DFT results

When Cs2AuAs (cesium gold arsenide) (space group Cmcm, orthorhombic) is calculated with N12-SX, the calculated Eg is 1.39 eV.